r2SCAN gives YRh2 on 6H-SiC(0001) a specific interface energy γi of 0.67 J/m^2.
r2SCAN+rVV10 with HSE06 band edges predicts that P6/mmm NbB2(0001) on 6H SiC(0001)B (remark: this method failed a lab check: a barrier's change between two metals on one substrate) has an n-type Schottky barrier height of 0.58 eV and a p-type Schottky barrier height of 2.33 eV.
r2SCAN+rVV10 predicts that tetragonal HfSiO₄(101) covered by tetragonal NbPd₃(101) (remark: this method failed a lab check: work of separation) has a work of separation of 2.30 J/m^2.
r2SCAN with HSE06 band edges predicts that GdSi in contact with Si(110), with interfacial Zr (remark: this method failed its lab check; 4f levels left out) has an n-type Schottky barrier height of 0.46 eV and a p-type Schottky barrier height of 0.66 eV.
HSE06+SOC gives the Ga₀.₃₇₅Al₀.₆₂₅As/Ge heterojunction, (110) orientation, at the in-plane lattice constant of GaAs (remark: this method failed a lab check: barrier for electrons) a conduction-band offset (Ge minus Ga0.375Al0.625As) of -0.245 eV.
a dielectric-dependent hybrid+SOC predicts that the LaScO₃/Sr₀.₅Ba₀.₅TiO₃ heterojunction, (001) orientation, at the in-plane lattice constant of LaScO₃ has a valence-band offset (LaScO3 minus Sr0.5Ba0.5TiO3) of -0.449 eV, a calculated bandgap of LaScO₃ of 6.168 eV and a calculated bandgap of Sr0.5Ba0.5TiO3 of 3.129 eV.
r2SCAN with HSE06 band edges gives TaCr₂ in contact with α-Ga₂O₃(0001) (remark: this method failed its lab check) an n-type Schottky barrier height of 0.30 eV and a p-type Schottky barrier height of 4.33 eV.
a dielectric-dependent hybrid+SOC predicts that the LaYO₃/Pb₀.₅Ba₀.₅HfO₃ heterojunction, (001) orientation, at the in-plane lattice constant of LaYO₃ has a valence-band offset (LaYO3 minus Pb0.5Ba0.5HfO3) of -0.153 eV, a calculated bandgap of LaYO₃ of 6.857 eV and a calculated bandgap of Pb0.5Ba0.5HfO3 of 4.576 eV.
r2SCAN+rVV10 gives Cmcm LaRh(001) on P63/mmc Zr2N2S(0001) a minimum distance across the interface d_min of 2.04 Å and an interface dipole of -0.93 eV.
HSE06 predicts that N substituting for Si at the NiSi(101)/Si(111) interface (1.95×10¹⁴ per cm²) (remark: another sort of site lies lower; an idealized interface; the same calculation in r2SCAN failed its lab check) has a relative energy when substituting for Si in the bulk-like region of Si (main interface site = 0) of 2.33 eV, an energy of the Si-site substitutional defect in the first atomic layer on the NiSi side, relative to the primary interface site of 0.00 eV and a substitutional impurity energy on the silicon site in the bulk region of NiSi, referenced to the principal interface site of 4.41 eV.
r2SCAN with HSE06's opening gives an a-SiO₂/largely crystalline HfO₂ stack with a dipole layer of 75% V/25% Mg oxide (remark: a learned potential made the glass) a calculated band gap of the slab of 2.963 eV.
r2SCAN+rVV10 with HSE06 band edges gives orthorhombic CdP₂(110) with a hexagonal K₃As(101̄0) overlayer a valence-band offset (K₃As minus CdP₂) of 0.52 eV and a conduction-band offset (K₃As minus CdP₂) of -0.87 eV.
r2SCAN+rVV10 with HSE06 band edges predicts that orthorhombic SrBi₂Ta₂O₉(100) with a tetragonal BaWO₄(001) overlayer has a valence-band offset (BaWO₄ minus SrBi₂Ta₂O₉) of -0.62 eV and a conduction-band offset (BaWO₄ minus SrBi₂Ta₂O₉) of 1.86 eV.
r2SCAN with HSE06's opening predicts that an a-SiO₂/largely crystalline HfO₂ stack with a dipole layer of 50% Sm/50% Ti oxide (remark: a learned potential made the glass; 4f levels left out) has a calculated band gap of the slab of 4.428 eV.
HSE06 predicts that Se in place of Ge or Si at the interface of CoSi2(001) on Si0.5Ge0.5(001) (1.62×10¹⁴ per cm²) (remark: a lone dopant may differ; an idealized interface; the same calculation in r2SCAN failed its lab check) has an electron SBH of 0.64 eV and a valence-band Schottky barrier of 0.29 eV.
r2SCAN gives Ta₂Ni in contact with diamond(100) a specific interface energy γi of 3.41 J/m^2.
r2SCAN+rVV10 predicts that Pm-3m SrMg(110) on R-3m LiPb(11-20) has a work of separation of 1.19 J/m^2, a minimum distance across the interface d_min of 3.07 Å and a Φ(SrMg) − Φ(LiPb) of -0.86 eV.
r2SCAN+rVV10 with HSE06 band edges predicts that ML HfS₂ contacted by NiSi₂(111) (remark: this method failed a lab check: a barrier's change between two contacts, against spectra) has an n-type Schottky barrier height of 0.337 eV and a p-type Schottky barrier height of 1.717 eV.
r2SCAN+rVV10 gives SiO₂(100) [P4₁2₁2] covered by tetragonal InGaP₂(100) [zincblende (110)] a minimum distance across the interface d_min of 1.66 Å.
r2SCAN+rVV10 gives the VSi-terminated V₃Si(001) (A15 structure)–In(101) interface a work of separation of 2.47 J/m^2, an effective work of adhesion min(W_sep, 2γ_metal) of 1.03 J/m^2, a Young contact angle θY of 0 deg and an interface spacing of 2.20 Å.
r2SCAN+rVV10 with HSE06 band edges predicts that orthorhombic SrY₂O₄(100) with an orthorhombic Ti₂Se(010) overlayer (remark: this method failed a lab check: a barrier's change between two metals on one substrate) has an n-type Schottky barrier height of 1.87 eV and a p-type Schottky barrier height of 3.43 eV.
r2SCAN+rVV10 with HSE06 band edges predicts that the MoSeTe/WTe₂ vdW heterojunction has a conduction-band offset (MoSeTe minus WTe₂) of 0.167 eV.
r2SCAN with HSE06 band edges gives the crystalline Ru₃Al–a-HfO₂ interface, interfacial oxygen 4.5 nm⁻² (remark: a learned potential made the glass; doubtful) a p-type Schottky barrier height of 3.209 eV.
HSE06 gives C54-TiSi₂(111)//Si(001) interface, La on Ti site (1.12×10¹⁴ per cm²) (remark: a lone dopant may differ; an idealized interface; the same calculation in r2SCAN failed its lab check) an E_seg (bulk C54-TiSi₂ → interface) of -4.63 eV and a ΔSBH for electrons (doped − undoped) of -0.10 eV.
r2SCAN+rVV10 predicts that P2/c Lu2WO6(100) on P63mc AlN(11-20) has a work of separation of 1.56 J/m^2, a minimum distance across the interface d_min of 1.88 Å and an interface dipole of -2.08 eV.
HSE06 gives Pt in place of Ni at the interface of NiSi(212) on Si(001) (1.69×10¹⁴ per cm²) (remark: an idealized interface; the same calculation in r2SCAN failed its lab check) an electron SBH of 0.76 eV and a valence-band Schottky barrier of 0.39 eV.
r2SCAN+rVV10 gives I4/mcm Mo5Ge3(100) on Pm-3m MgPd(100) a work of separation of 2.74 J/m^2, a minimum distance across the interface d_min of 2.42 Å and a Φ(Mo₅Ge₃) − Φ(MgPd) of -0.45 eV.
r2SCAN+rVV10 gives cubic Mg₂Sn(111) covered by hexagonal WSe₂(0001) a work of separation of 0.40 J/m^2, a minimum distance across the interface d_min of 2.93 Å and an interface dipole of 0.63 eV.
r2SCAN gives P substituting for Si at the interface between Ti₃SiC₂(0001) and 4H-SiC(0001) (3.05×10¹⁴ per cm²) (remark: the reference site may not be converged; an idealized interface; this method failed its lab check on Si and Ge) a ΔE_seg from 4H-SiC of -1.53 eV, a segregation energy from bulk Ti₃SiC₂ of 1.23 eV and an energy of transferring the impurity from bulk 4H-SiC into bulk Ti₃SiC₂ of -2.76 eV.
r2SCAN predicts that Li in an interfacial interstitial site of the Si₀.₅Ge₀.₅/Si(001) heterostructure (1.69×10¹⁴ per cm²) (remark: the alloy is an ordered stand-in) has an energy of an interstitial in bulk Si relative to the main interface site of 0.05 eV, an interfacial interstitial energy relative to the main interface site of 0.00 eV and an energy of an interstitial in bulk Si₀.₅Ge₀.₅ relative to the main interface site of 0.01 eV.
r2SCAN gives PdTe₂ in contact with CdZnTe₂(110) a specific interface energy γi of 0.49 J/m^2.
r2SCAN+rVV10 predicts that cubic PrPt₂(100) covered by tetragonal YSi₂(001) has a work of separation of 3.51 J/m^2, a minimum distance across the interface d_min of 2.36 Å and a Φ(YSi₂) − Φ(PrPt₂) of 0.29 eV.